HSE06 gives a substitutional Sc impurity at the Zr site in m-ZrO₂ (charge 0, spin 1/2, about C1 symmetry, nucleus: O with 3 Zr at 2.04 to 2.18 Å, 2.82 Å from the atom with the most spin) (remark: a lower, rearranged state exists) a Fermi contact hyperfine coupling a_iso of ¹⁷O of -6.81 MHz, a ¹⁷O anisotropic hfi parameter (A∥ − a)/2 of -7.35 MHz, an e²qQ/h for ¹⁷O of -1.11 MHz, an electric field gradient asymmetry parameter of 0.52, a Voronoi spin population of the atom of 0.041 electrons and an integrated s spin density inside the atomic PAW sphere of 0.001 electrons.